Relaxed structures from a DFT study of the reaction O-H* + O-B(NMe2)2* → (O)2B(NMe2)* + HNMe2 (later ligand exchange; following O-H* + B(NMe2)3 → O-B(NMe2)2* + HNMe2; the grafted B is bonded to one O of the surface) on amorphous SiO2 with 4.1 OH per nm²

They can include metastable forms, forms that only their symmetry keeps from distorting, and reference structures, such as a clean host or a free molecule. Many lattices were held, and may come from another functional. Learned potentials proposed many of the starting structures, and made any amorphous part.

A slab (1 B, 4 C, 23 H, 2 N, 60 O and 29 Si atoms), relaxed in r2SCAN+rVV10 with the first 34 atoms held:
119
Lattice="12.0481 0 0 -0.1842 12.0409 0 0 0 25" pbc="T T F"
H 6.495 8.504 6
H 1.397 2.37 6.221
H 5.891 4.253 6.189
H 11.44 11.547 6.235
O 0.269 11.591 6.618
O 0.771 2.226 6.933
O 8.161 3.645 7.092
H 10.633 4.226 7.212
Si 6.606 3.958 7.436
Si 6.571 8.685 7.449
Si 0.771 0.764 7.654
O 7.192 10.182 7.744
H 2.94 4.14 7.884
Si 9.444 3.98 8.027
O 5.941 2.668 8.148
O 7.549 7.546 8.092
O 5.076 8.57 8.086
O 2.237 0.405 8.21
O 6.488 5.182 8.481
O 9.145 0.083 8.704
O 11.695 0.874 8.784
O 9.067 5.368 8.81
O 3.884 10.753 8.875
O 9.703 2.679 8.951
Si 7.654 6.183 8.968
Si 7.948 10.878 9.001
Si 3.326 0.06 9.347
Si 10.2 1.178 9.301
Si 4.285 9.267 9.312
O 8.806 9.659 9.647
O 2.968 8.441 9.835
O 6.863 11.426 10.101
O 5.329 9.28 10.562
O 2.308 11.819 10.685
Si 3.032 4.29 9.322
O 3.045 5.888 9.442
O 4.471 1.162 9.659
Si 5.366 2.51 9.662
O 4.396 3.747 9.996
O 1.824 3.565 10.123
O 7.333 6.41 10.54
Si 2.854 7.013 10.552
O 6.546 2.613 10.776
O 10.363 1.102 10.903
O 1.391 6.76 11.211
Si 9.168 9.492 11.227
O 11.759 3.28 11.529
O 10.631 10.061 11.535
Si 1.328 3.296 11.645
O 4.12 7.031 11.58
O 9.059 3.206 11.706
O 9.023 7.966 11.684
Si 7.088 11.512 11.712
Si 10.465 2.392 11.886
Si 4.978 8.385 11.917
O 7.991 0.872 12.028
Si 7.639 2.447 11.958
Si 7.701 7.069 11.966
Si 1.987 0.27 12.135
O 8.109 10.339 12.113
O 1.968 1.906 12.216
O 0.293 11.822 12.365
O 6.413 7.933 12.503
O 1.751 4.566 12.593
Si 1.163 6.091 12.675
O 5.829 11.43 12.734
Si 11.377 10.633 12.846
O 4.032 9.244 12.904
O 8.074 6.034 13.146
O 11.698 6.036 13.262
O 2.7 11.561 13.257
O 10.687 1.911 13.405
O 0.156 9.373 13.425
O 7.158 2.829 13.453
O 1.898 7.185 13.643
H 4.036 5.336 13.812
O 10.34 11.316 13.917
H 5.749 4.908 13.956
Si 3.337 10.246 13.973
Si 1.08 8.419 14.356
Si 5.869 11.435 14.391
Si 10.269 0.794 14.485
C 4.793 4.905 14.478
H 4.508 3.86 14.67
Si 8.379 6.504 14.692
H 7.963 10.737 14.736
O 8.702 0.998 14.832
Si 7.38 1.978 14.837
O 8.4 8.113 14.802
H 7.607 8.671 14.835
O 6.165 0.905 14.942
Si 11.438 6.196 14.888
O 2.253 9.422 14.877
O 7.058 10.466 14.938
O 4.5 10.792 14.945
O 9.862 6.032 15.135
O 0.045 7.64 15.351
O 7.3 5.757 15.642
H 11.929 4.164 15.7
O 0.203 5.07 15.721
N 4.881 5.659 15.714
O 11.21 1.095 15.77
H 7.348 3.946 15.915
H 2.855 6.254 15.966
O 7.435 2.986 16.076
B 6.074 6.276 16.151
H 3.255 4.638 16.544
C 3.637 5.663 16.459
H 4.269 8.167 16.545
H 10.973 0.723 16.622
N 6.139 7.364 17.059
H 5.438 9.333 17.169
C 5.062 8.308 17.279
H 3.792 6.05 17.465
H 7.743 8.64 17.575
H 8.082 6.902 17.709
C 7.317 7.666 17.85
H 4.628 8.218 18.286
H 7.062 7.7 18.917

A slab (1 B, 4 C, 23 H, 2 N, 60 O and 29 Si atoms), relaxed in r2SCAN+rVV10 with the first 34 atoms held:
119
Lattice="12.0481 0 0 -0.1842 12.0409 0 0 0 25" pbc="T T F"
H 6.495 8.504 6
H 1.397 2.37 6.221
H 5.891 4.253 6.189
H 11.44 11.547 6.235
O 0.269 11.591 6.618
O 0.771 2.226 6.933
O 8.161 3.645 7.092
H 10.633 4.226 7.212
Si 6.606 3.958 7.436
Si 6.571 8.685 7.449
Si 0.771 0.764 7.654
O 7.192 10.182 7.744
H 2.94 4.14 7.884
Si 9.444 3.98 8.027
O 5.941 2.668 8.148
O 7.549 7.546 8.092
O 5.076 8.57 8.086
O 2.237 0.405 8.21
O 6.488 5.182 8.481
O 9.145 0.083 8.704
O 11.695 0.874 8.784
O 9.067 5.368 8.81
O 3.884 10.753 8.875
O 9.703 2.679 8.951
Si 7.654 6.183 8.968
Si 7.948 10.878 9.001
Si 3.326 0.06 9.347
Si 10.2 1.178 9.301
Si 4.285 9.267 9.312
O 8.806 9.659 9.647
O 2.968 8.441 9.835
O 6.863 11.426 10.101
O 5.329 9.28 10.562
O 2.308 11.819 10.685
Si 3.026 4.288 9.323
O 3.03 5.885 9.45
O 4.471 1.163 9.658
Si 5.365 2.512 9.662
O 4.392 3.747 9.995
O 1.819 3.561 10.128
O 7.331 6.408 10.54
Si 2.853 7.015 10.556
O 6.542 2.615 10.778
O 10.363 1.1 10.902
O 1.392 6.778 11.226
Si 9.173 9.49 11.224
O 11.755 3.277 11.54
O 10.64 10.053 11.524
Si 1.323 3.293 11.65
O 4.123 7.03 11.58
O 9.057 3.205 11.702
O 9.027 7.962 11.677
Si 7.092 11.507 11.714
Si 10.46 2.386 11.893
Si 4.981 8.385 11.916
O 7.986 0.872 12.029
Si 7.638 2.447 11.957
Si 7.705 7.069 11.964
Si 1.988 0.269 12.136
O 8.116 10.336 12.11
O 1.969 1.905 12.22
O 0.298 11.816 12.365
O 6.416 7.933 12.502
O 1.75 4.568 12.594
Si 1.163 6.093 12.68
O 5.837 11.418 12.741
Si 11.384 10.621 12.838
O 4.032 9.24 12.904
O 8.08 6.037 13.147
O 11.702 6.044 13.274
O 2.708 11.564 13.255
O 10.669 1.894 13.407
O 0.174 9.356 13.398
O 7.161 2.83 13.454
O 1.906 7.165 13.671
H 3.997 5.313 13.895
O 10.346 11.29 13.909
H 5.723 4.935 13.995
Si 3.342 10.249 13.97
Si 1.087 8.422 14.355
Si 5.877 11.435 14.398
Si 10.283 0.76 14.488
C 4.784 4.916 14.546
Si 8.394 6.524 14.686
O 8.714 0.995 14.837
Si 7.395 1.977 14.835
H 4.538 3.867 14.769
O 8.442 8.131 14.774
H 7.673 8.724 14.78
O 6.176 0.907 14.943
Si 11.438 6.206 14.897
O 2.259 9.424 14.876
O 4.505 10.79 14.943
H 7.959 10.842 14.914
O 7.067 10.475 14.958
O 9.868 6.035 15.144
O 0.051 7.654 15.358
O 7.305 5.796 15.641
O 0.106 5.009 15.73
O 11.222 0.877 15.797
N 4.891 5.702 15.763
H 7.364 3.948 15.908
H 1.012 5.151 16.017
H 2.877 6.302 16.038
O 7.449 2.99 16.072
H 11.264 1.727 16.243
B 6.098 6.328 16.168
C 3.669 5.716 16.534
H 4.298 8.231 16.578
H 3.305 4.685 16.665
N 6.18 7.428 17.057
H 5.479 9.394 17.175
C 5.105 8.37 17.296
H 3.835 6.137 17.524
H 7.798 8.722 17.482
H 8.146 6.99 17.658
C 7.384 7.757 17.8
H 4.694 8.284 18.313
H 7.163 7.821 18.873

A slab (1 B, 4 C, 23 H, 2 N, 60 O and 29 Si atoms), relaxed in r2SCAN+rVV10 with the first 34 atoms held:
119
Lattice="12.0481 0 0 -0.1842 12.0409 0 0 0 25" pbc="T T F"
H 6.495 8.504 6
H 1.397 2.37 6.221
H 5.891 4.253 6.189
H 11.44 11.547 6.235
O 0.269 11.591 6.618
O 0.771 2.226 6.933
O 8.161 3.645 7.092
H 10.633 4.226 7.212
Si 6.606 3.958 7.436
Si 6.571 8.685 7.449
Si 0.771 0.764 7.654
O 7.192 10.182 7.744
H 2.94 4.14 7.884
Si 9.444 3.98 8.027
O 5.941 2.668 8.148
O 7.549 7.546 8.092
O 5.076 8.57 8.086
O 2.237 0.405 8.21
O 6.488 5.182 8.481
O 9.145 0.083 8.704
O 11.695 0.874 8.784
O 9.067 5.368 8.81
O 3.884 10.753 8.875
O 9.703 2.679 8.951
Si 7.654 6.183 8.968
Si 7.948 10.878 9.001
Si 3.326 0.06 9.347
Si 10.2 1.178 9.301
Si 4.285 9.267 9.312
O 8.806 9.659 9.647
O 2.968 8.441 9.835
O 6.863 11.426 10.101
O 5.329 9.28 10.562
O 2.308 11.819 10.685
Si 3.029 4.287 9.323
O 3.042 5.885 9.445
O 4.473 1.16 9.658
Si 5.369 2.508 9.662
O 4.393 3.741 9.997
O 1.816 3.568 10.126
O 7.333 6.411 10.542
Si 2.858 7.013 10.553
O 6.558 2.614 10.766
O 10.353 1.091 10.903
O 1.395 6.765 11.217
Si 9.18 9.495 11.219
O 11.754 3.261 11.545
O 10.648 10.056 11.513
Si 1.323 3.29 11.646
O 4.126 7.029 11.578
O 9.035 7.966 11.678
Si 7.085 11.496 11.721
O 9.062 3.183 11.75
Si 10.466 2.36 11.913
Si 4.973 8.391 11.917
Si 7.626 2.44 11.971
Si 7.701 7.088 11.957
Si 1.991 0.271 12.135
O 7.966 0.864 12.052
O 8.12 10.33 12.104
O 1.975 1.906 12.216
O 0.299 11.821 12.356
O 6.414 7.945 12.502
O 1.744 4.562 12.596
Si 1.163 6.089 12.674
O 5.831 11.374 12.742
Si 11.375 10.638 12.83
O 4.012 9.235 12.9
O 8.081 6.07 13.156
O 11.692 6.029 13.26
O 2.702 11.565 13.257
O 10.72 1.858 13.42
O 7.099 2.845 13.444
O 0.144 9.367 13.414
O 1.884 7.178 13.658
H 3.981 5.375 13.921
O 10.332 11.299 13.895
H 5.711 5.006 13.988
Si 3.339 10.251 13.973
Si 1.075 8.43 14.35
Si 5.897 11.404 14.406
Si 10.233 0.754 14.503
C 4.782 4.976 14.555
Si 8.41 6.519 14.687
O 8.389 8.161 14.729
H 7.343 9.67 14.698
Si 7.331 1.999 14.835
H 4.544 3.923 14.768
O 6.159 0.885 14.934
O 8.706 1.124 14.852
Si 11.461 6.194 14.884
O 2.244 9.429 14.873
O 4.5 10.782 14.944
O 7.151 10.582 14.979
O 9.882 6.046 15.163
H 9.123 8.591 15.18
O 0.02 7.658 15.344
H 0.028 4.154 15.589
O 0.24 5.083 15.719
O 7.311 5.851 15.654
O 11.145 0.898 15.839
N 4.895 5.746 15.78
H 7.242 3.971 15.908
O 7.306 3.015 16.076
H 2.865 6.302 16.081
B 6.094 6.377 16.182
H 10.699 1.192 16.636
C 3.675 5.736 16.561
H 4.285 8.252 16.621
H 3.32 4.704 16.675
N 6.18 7.47 17.079
H 5.463 9.43 17.196
C 5.1 8.405 17.328
H 7.763 8.799 17.499
H 3.85 6.143 17.556
H 8.164 7.066 17.639
C 7.385 7.812 17.804
H 4.702 8.317 18.349
H 7.187 7.856 18.883

A slab (1 B, 4 C, 23 H, 2 N, 60 O and 29 Si atoms), relaxed in r2SCAN+rVV10 with the first 34 atoms held:
119
Lattice="12.0481 0 0 -0.1842 12.0409 0 0 0 25" pbc="T T F"
H 6.495 8.504 6
H 1.397 2.37 6.221
H 5.891 4.253 6.189
H 11.44 11.547 6.236
O 0.269 11.59 6.618
O 0.771 2.226 6.933
O 8.161 3.645 7.092
H 10.634 4.226 7.212
Si 6.606 3.958 7.436
Si 6.571 8.685 7.449
Si 0.771 0.764 7.654
O 7.192 10.182 7.744
H 2.94 4.14 7.884
Si 9.444 3.98 8.027
O 5.941 2.668 8.148
O 7.549 7.546 8.092
O 5.076 8.57 8.086
O 2.237 0.405 8.21
O 6.488 5.182 8.481
O 9.145 0.083 8.704
O 11.695 0.874 8.784
O 9.067 5.368 8.81
O 3.884 10.753 8.875
O 9.703 2.679 8.951
Si 7.654 6.183 8.968
Si 7.948 10.878 9
Si 3.326 0.06 9.346
Si 10.2 1.178 9.301
Si 4.285 9.267 9.312
O 8.806 9.659 9.647
O 2.968 8.441 9.835
O 6.863 11.426 10.101
O 5.329 9.28 10.562
O 2.308 11.819 10.685
Si 3.03 4.29 9.322
O 3.039 5.887 9.446
O 4.472 1.162 9.66
Si 5.365 2.511 9.662
O 4.394 3.747 9.996
O 1.822 3.561 10.122
O 7.333 6.409 10.54
Si 2.853 7.014 10.555
O 6.544 2.615 10.778
O 10.366 1.104 10.903
O 1.392 6.767 11.218
Si 9.168 9.492 11.227
O 11.758 3.284 11.532
O 10.633 10.058 11.533
Si 1.327 3.296 11.644
O 4.12 7.03 11.582
O 9.058 3.207 11.706
O 9.023 7.965 11.685
Si 7.089 11.512 11.712
Si 10.464 2.394 11.886
Si 4.979 8.385 11.917
O 7.994 0.872 12.022
Si 7.639 2.447 11.957
Si 7.701 7.068 11.967
Si 1.987 0.269 12.135
O 8.11 10.339 12.113
O 1.965 1.905 12.216
O 0.295 11.818 12.367
O 6.413 7.932 12.504
O 1.755 4.565 12.59
Si 1.168 6.091 12.679
O 5.832 11.433 12.737
Si 11.38 10.626 12.844
O 4.033 9.245 12.904
O 8.075 6.033 13.147
O 11.703 6.036 13.267
O 2.702 11.563 13.258
O 10.686 1.911 13.405
O 0.162 9.366 13.419
O 7.159 2.823 13.454
O 1.905 7.18 13.651
H 3.99 5.267 13.908
O 10.344 11.306 13.919
H 5.72 4.892 13.993
Si 3.339 10.247 13.972
Si 1.086 8.416 14.357
Si 5.872 11.435 14.394
Si 10.275 0.787 14.48
C 4.784 4.868 14.55
Si 8.383 6.503 14.692
H 7.964 10.733 14.734
O 8.706 0.989 14.823
Si 7.388 1.973 14.838
H 4.538 3.819 14.769
O 8.404 8.112 14.798
H 7.61 8.669 14.839
O 6.17 0.903 14.949
Si 11.443 6.197 14.893
O 2.255 9.424 14.878
O 7.059 10.463 14.939
O 4.501 10.793 14.945
O 9.866 6.033 15.136
O 0.049 7.642 15.353
O 7.307 5.755 15.645
H 11.926 4.17 15.725
O 0.207 5.074 15.73
O 11.22 1.093 15.761
N 4.892 5.646 15.771
H 7.362 3.941 15.916
H 2.866 6.229 16.042
O 7.455 2.981 16.076
B 6.091 6.275 16.174
C 3.662 5.657 16.537
H 11.104 0.585 16.567
H 4.292 8.173 16.576
H 3.29 4.631 16.653
N 6.173 7.378 17.063
H 5.465 9.342 17.185
C 5.094 8.316 17.299
H 3.83 6.068 17.531
H 7.757 8.674 17.575
H 8.137 6.942 17.669
C 7.358 7.686 17.839
H 4.675 8.224 18.312
H 7.122 7.695 18.912

A slab (1 B, 4 C, 23 H, 2 N, 60 O and 29 Si atoms), relaxed in r2SCAN+rVV10 with the first 34 atoms held:
119
Lattice="12.0481 0 0 -0.1842 12.0409 0 0 0 27.5" pbc="T T F"
H 6.495 8.504 6
H 1.397 2.37 6.221
H 5.891 4.253 6.189
H 11.44 11.547 6.235
O 0.269 11.591 6.618
O 0.771 2.226 6.933
O 8.161 3.645 7.092
H 10.633 4.226 7.212
Si 6.606 3.958 7.436
Si 6.571 8.685 7.449
Si 0.771 0.764 7.654
O 7.192 10.182 7.743
H 2.94 4.14 7.884
Si 9.444 3.98 8.027
O 5.941 2.668 8.148
O 7.549 7.546 8.092
O 5.076 8.57 8.086
O 2.237 0.405 8.21
O 6.488 5.182 8.481
O 9.145 0.083 8.704
O 11.695 0.874 8.784
O 9.067 5.368 8.81
O 3.884 10.753 8.875
O 9.703 2.679 8.951
Si 7.654 6.183 8.968
Si 7.948 10.878 9
Si 3.326 0.06 9.347
Si 10.2 1.178 9.301
Si 4.285 9.267 9.312
O 8.806 9.659 9.647
O 2.968 8.441 9.835
O 6.863 11.426 10.101
O 5.329 9.28 10.562
O 2.308 11.819 10.685
Si 3.026 4.288 9.324
O 3.03 5.885 9.451
O 4.471 1.162 9.659
Si 5.365 2.512 9.662
O 4.392 3.747 9.995
O 1.819 3.562 10.129
O 7.332 6.407 10.541
Si 2.854 7.016 10.557
O 6.543 2.616 10.778
O 10.364 1.1 10.902
O 1.393 6.78 11.228
Si 9.174 9.49 11.224
O 11.755 3.276 11.542
O 10.642 10.052 11.523
O 4.123 7.03 11.582
O 9.059 3.204 11.705
Si 1.323 3.294 11.651
O 9.028 7.962 11.679
Si 7.092 11.508 11.713
Si 10.46 2.384 11.894
Si 4.981 8.385 11.916
O 7.988 0.871 12.026
Si 7.639 2.447 11.956
Si 7.705 7.069 11.965
Si 1.989 0.27 12.136
O 8.117 10.337 12.11
O 1.969 1.906 12.221
O 0.298 11.817 12.366
O 6.416 7.934 12.503
O 1.748 4.568 12.596
Si 1.162 6.094 12.681
O 5.837 11.42 12.74
Si 11.385 10.62 12.836
O 4.032 9.24 12.903
O 8.078 6.039 13.15
O 11.699 6.048 13.272
O 2.708 11.563 13.255
O 10.671 1.892 13.408
O 0.177 9.357 13.398
O 7.159 2.828 13.452
O 1.906 7.162 13.675
H 3.992 5.281 13.912
O 10.346 11.288 13.908
H 5.721 4.907 14.001
Si 3.342 10.248 13.97
Si 1.088 8.422 14.355
Si 5.876 11.435 14.397
Si 10.281 0.757 14.488
C 4.785 4.882 14.557
Si 8.391 6.521 14.691
O 8.711 0.993 14.83
Si 7.394 1.974 14.833
H 4.543 3.832 14.775
O 8.431 8.128 14.785
H 7.657 8.715 14.793
O 6.173 0.907 14.943
Si 11.437 6.209 14.897
O 2.261 9.422 14.877
O 4.505 10.79 14.943
H 7.963 10.819 14.88
O 7.065 10.472 14.956
O 9.867 6.037 15.146
O 0.049 7.656 15.359
O 7.306 5.785 15.646
O 0.105 5.01 15.727
O 11.212 0.873 15.803
N 4.894 5.661 15.777
H 7.368 3.946 15.906
H 1.018 5.145 15.998
O 7.453 2.988 16.07
H 2.882 6.26 16.068
B 6.095 6.305 16.173
H 11.24 1.72 16.257
C 3.676 5.666 16.553
H 4.278 8.192 16.558
H 3.31 4.635 16.672
N 6.166 7.413 17.053
H 5.438 9.37 17.167
C 5.077 8.342 17.284
H 3.847 6.075 17.548
H 7.753 8.731 17.507
H 8.136 7.005 17.658
C 7.357 7.753 17.808
H 4.655 8.25 18.296
H 7.13 7.797 18.882

A slab (1 B, 4 C, 23 H, 2 N, 60 O and 29 Si atoms), relaxed in r2SCAN+rVV10 with the first 34 atoms held:
119
Lattice="12.0481 0 0 -0.1842 12.0409 0 0 0 27.5" pbc="T T F"
H 6.495 8.504 6
H 1.397 2.37 6.221
H 5.891 4.253 6.189
H 11.44 11.547 6.236
O 0.269 11.59 6.618
O 0.771 2.226 6.933
O 8.161 3.645 7.092
H 10.634 4.226 7.212
Si 6.606 3.958 7.436
Si 6.571 8.685 7.449
Si 0.771 0.764 7.654
O 7.192 10.182 7.744
H 2.94 4.14 7.884
Si 9.444 3.98 8.027
O 5.941 2.668 8.148
O 7.549 7.546 8.092
O 5.076 8.57 8.086
O 2.237 0.405 8.21
O 6.488 5.182 8.481
O 9.145 0.083 8.704
O 11.695 0.874 8.784
O 9.067 5.368 8.81
O 3.884 10.753 8.875
O 9.703 2.679 8.951
Si 7.654 6.183 8.968
Si 7.948 10.878 9
Si 3.326 0.06 9.346
Si 10.2 1.178 9.301
Si 4.285 9.267 9.312
O 8.806 9.659 9.647
O 2.968 8.441 9.835
O 6.863 11.426 10.101
O 5.329 9.28 10.562
O 2.308 11.819 10.685
Si 3.014 4.283 9.326
O 3.012 5.881 9.453
O 4.474 1.164 9.667
Si 5.367 2.518 9.672
O 4.384 3.748 9.995
O 1.811 3.552 10.138
O 7.325 6.399 10.542
Si 2.855 7.014 10.56
O 6.524 2.646 10.819
O 10.352 1.091 10.904
O 1.404 6.773 11.249
Si 9.187 9.485 11.217
O 10.664 10.028 11.503
O 11.752 3.25 11.576
O 4.137 7.023 11.568
O 9.033 7.953 11.65
Si 1.323 3.278 11.662
Si 7.094 11.493 11.715
O 9.055 3.187 11.764
Si 10.455 2.356 11.918
Si 4.98 8.386 11.909
O 7.956 0.872 12.018
Si 7.62 2.447 12.003
Si 7.704 7.077 11.957
Si 2.003 0.258 12.141
O 8.149 10.349 12.109
O 1.975 1.893 12.237
O 0.318 11.789 12.353
O 6.428 7.968 12.485
O 1.746 4.548 12.61
Si 1.167 6.076 12.698
O 5.844 11.369 12.749
Si 11.432 10.566 12.813
O 4.009 9.22 12.895
O 8.059 6.07 13.168
H 5.197 4.939 13.32
O 11.693 6.038 13.27
O 0.225 9.298 13.345
O 2.72 11.555 13.266
O 10.689 1.83 13.425
O 7.17 2.786 13.529
O 1.916 7.127 13.699
O 10.437 11.22 13.926
Si 3.33 10.222 13.974
H 5.383 6.506 14.138
C 4.905 5.531 14.199
H 3.823 5.678 14.166
Si 1.099 8.388 14.363
Si 5.866 11.38 14.405
Si 10.279 0.671 14.473
O 8.587 8.256 14.619
O 8.683 0.798 14.711
Si 8.404 6.658 14.668
H 7.837 8.875 14.684
H 4.37 3.105 14.776
Si 7.429 1.853 14.857
Si 11.42 6.217 14.892
O 2.249 9.41 14.887
O 6.148 0.856 14.952
O 7.073 10.451 14.981
O 4.502 10.732 14.952
H 7.925 10.909 14.983
O 9.843 6.077 15.148
N 5.273 4.872 15.436
O 0.035 7.653 15.359
H 11.967 4.161 15.568
C 4.452 3.704 15.692
O 0.171 5.075 15.727
O 7.268 6.223 15.706
O 11.082 0.896 15.862
H 3.432 3.98 15.996
O 7.766 2.669 16.181
B 6.373 5.299 16.201
H 4.886 3.066 16.462
H 10.595 1.326 16.57
H 7.217 3.347 16.673
H 8.744 5.088 17.409
N 6.668 4.739 17.513
H 4.634 4.535 18.047
C 7.938 5.099 18.142
C 5.617 4.56 18.512
H 7.896 6.097 18.597
H 8.171 4.373 18.927
H 5.764 3.633 19.077
H 5.629 5.394 19.225

A slab (1 B, 4 C, 23 H, 2 N, 60 O and 29 Si atoms), relaxed in r2SCAN+rVV10 with the first 34 atoms held:
119
Lattice="12.0481 0 0 -0.1842 12.0409 0 0 0 27.5" pbc="T T F"
H 6.495 8.504 6
H 1.397 2.37 6.221
H 5.891 4.253 6.189
H 11.44 11.547 6.236
O 0.269 11.59 6.618
O 0.771 2.226 6.933
O 8.161 3.645 7.092
H 10.634 4.226 7.212
Si 6.606 3.958 7.436
Si 6.571 8.685 7.449
Si 0.771 0.764 7.654
O 7.192 10.182 7.744
H 2.94 4.14 7.884
Si 9.444 3.98 8.027
O 5.941 2.668 8.148
O 7.549 7.546 8.092
O 5.076 8.57 8.086
O 2.237 0.405 8.21
O 6.488 5.182 8.481
O 9.145 0.083 8.704
O 11.695 0.874 8.784
O 9.067 5.368 8.81
O 3.884 10.753 8.875
O 9.703 2.679 8.951
Si 7.654 6.183 8.968
Si 7.948 10.878 9
Si 3.326 0.06 9.346
Si 10.2 1.178 9.301
Si 4.285 9.267 9.312
O 8.806 9.659 9.647
O 2.968 8.441 9.835
O 6.863 11.426 10.101
O 5.329 9.28 10.562
O 2.308 11.819 10.685
Si 3.038 4.29 9.322
O 3.065 5.888 9.436
O 4.472 1.159 9.661
Si 5.367 2.506 9.66
O 4.397 3.74 10.001
O 1.825 3.576 10.127
O 7.34 6.422 10.54
Si 2.865 7.009 10.548
O 6.558 2.6 10.76
O 10.365 1.108 10.905
O 1.402 6.752 11.2
Si 9.165 9.491 11.229
O 11.761 3.286 11.532
O 10.624 10.074 11.534
Si 1.331 3.303 11.647
O 4.127 7.029 11.58
O 9.056 3.204 11.721
O 9.022 7.972 11.716
Si 7.085 11.515 11.708
Si 10.466 2.398 11.89
Si 4.981 8.386 11.916
O 7.994 0.867 12.037
Si 7.633 2.443 11.957
Si 7.701 7.061 11.978
Si 1.987 0.274 12.136
O 8.103 10.338 12.116
O 1.97 1.91 12.217
O 0.293 11.832 12.381
O 6.417 7.939 12.508
O 1.755 4.568 12.601
Si 1.169 6.096 12.668
O 5.816 11.422 12.712
Si 11.355 10.655 12.85
O 4.026 9.239 12.901
O 8.056 6.006 13.14
O 11.699 6.044 13.242
O 2.707 11.569 13.257
O 10.701 1.925 13.412
O 7.106 2.824 13.429
H 4.679 4.761 13.37
O 0.122 9.393 13.444
O 1.886 7.206 13.63
O 10.293 11.34 13.9
Si 3.335 10.245 13.969
H 5.492 6.065 14.247
C 4.785 5.242 14.357
Si 1.064 8.432 14.351
Si 5.877 11.405 14.367
Si 10.243 0.819 14.488
H 7.938 10.499 14.479
H 3.804 5.675 14.61
Si 8.326 6.324 14.732
Si 7.326 2.007 14.833
H 3.959 2.729 14.769
O 6.167 0.869 14.925
O 8.7 1.106 14.866
Si 11.44 6.198 14.868
H 7.397 8.433 14.913
O 2.237 9.436 14.87
O 7.063 10.422 14.881
O 4.507 10.773 14.941
O 8.202 7.914 15.025
O 9.875 6.016 15.116
O 0.036 7.643 15.345
N 5.229 4.318 15.368
H -0.056 4.165 15.623
O 7.377 5.443 15.642
C 4.245 3.306 15.664
O 0.232 5.08 15.694
O 11.207 1.064 15.774
O 7.27 3.045 16.04
B 6.557 4.338 15.998
H 3.315 3.746 16.065
H 4.629 2.582 16.389
H 11.027 0.561 16.571
H 4.572 5.691 17.398
H 6.061 6.645 17.536
N 6.327 4.581 17.686
C 5.516 5.788 17.932
H 5.799 3.765 17.989
H 8.176 5.471 18.079
H 8.155 3.703 18.213
C 7.601 4.614 18.43
H 5.339 5.925 19.002
H 7.422 4.706 19.505

A slab (1 B, 2 C, 16 H, 1 N, 60 O and 29 Si atoms), relaxed in r2SCAN+rVV10 with the first 34 atoms held:
109
Lattice="12.0481 0 0 -0.1842 12.0409 0 0 0 27.5" pbc="T T F"
H 6.495 8.504 6
H 1.397 2.37 6.221
H 5.891 4.253 6.189
H 11.44 11.547 6.235
O 0.269 11.591 6.618
O 0.771 2.226 6.933
O 8.161 3.645 7.092
H 10.633 4.226 7.212
Si 6.606 3.958 7.436
Si 6.571 8.685 7.449
Si 0.771 0.764 7.654
O 7.192 10.182 7.743
H 2.94 4.14 7.884
Si 9.444 3.98 8.027
O 5.941 2.668 8.148
O 7.549 7.546 8.092
O 5.076 8.57 8.086
O 2.237 0.405 8.21
O 6.488 5.182 8.481
O 9.145 0.083 8.704
O 11.695 0.874 8.784
O 9.067 5.368 8.81
O 3.884 10.753 8.875
O 9.703 2.679 8.951
Si 7.654 6.183 8.968
Si 7.948 10.878 9
Si 3.326 0.06 9.347
Si 10.2 1.178 9.301
Si 4.285 9.267 9.312
O 8.806 9.659 9.647
O 2.968 8.441 9.835
O 6.863 11.426 10.101
O 5.329 9.28 10.562
O 2.308 11.819 10.685
Si 3.02 4.295 9.328
O 3.004 5.89 9.462
O 4.469 1.166 9.66
Si 5.364 2.515 9.664
O 4.393 3.755 9.989
O 1.82 3.573 10.147
O 7.342 6.42 10.543
Si 2.844 7.02 10.575
O 6.539 2.613 10.788
O 10.358 1.097 10.902
Si 9.195 9.482 11.219
O 1.4 6.784 11.28
O 11.749 3.279 11.542
O 10.674 10.023 11.509
O 4.13 7.026 11.579
O 9.054 3.194 11.729
Si 1.318 3.305 11.667
O 9.016 7.969 11.728
Si 7.106 11.497 11.702
Si 10.462 2.378 11.897
Si 4.963 8.396 11.91
O 7.979 0.863 12.044
Si 7.63 2.439 11.973
Si 7.67 7.087 11.977
Si 2.013 0.277 12.146
O 8.165 10.36 12.103
O 1.967 1.912 12.226
O 0.329 11.801 12.386
O 6.41 7.996 12.483
O 1.728 4.569 12.632
Si 1.174 6.106 12.745
O 5.847 11.353 12.709
Si 11.416 10.595 12.826
O 3.979 9.249 12.86
O 7.955 6.075 13.195
O 11.708 6.086 13.343
O 2.762 11.608 13.271
O 10.7 1.864 13.399
O 0.209 9.335 13.386
O 7.155 2.789 13.479
O 1.94 7.173 13.717
O 10.347 11.254 13.886
Si 3.368 10.263 13.965
Si 1.139 8.446 14.38
Si 5.944 11.33 14.359
Si 10.326 0.729 14.481
H 4.277 5.61 14.599
H 8.072 10.667 14.582
Si 7.409 1.897 14.838
Si 8.163 6.451 14.784
O 7.184 10.39 14.844
O 6.232 0.791 14.914
O 8.777 1.009 14.875
Si 11.292 6.426 14.898
O 2.279 9.478 14.886
O 4.584 10.696 14.93
O 9.739 6.774 14.994
H 7.321 8.623 15.007
H 3.949 3.105 15.163
O 7.294 7.696 15.295
O 0.105 7.737 15.414
C 4.768 5.679 15.581
H 5.478 6.502 15.565
O 7.742 5.188 15.671
O 11.306 0.814 15.762
O 11.695 5.112 15.768
B 6.804 4.212 15.882
N 5.418 4.425 15.921
O 7.317 2.919 16.063
C 4.464 3.344 16.105
H 11.405 1.667 16.191
H 3.992 5.913 16.32
H 4.956 2.445 16.468
H 11.601 5.181 16.721
H 3.702 3.643 16.834
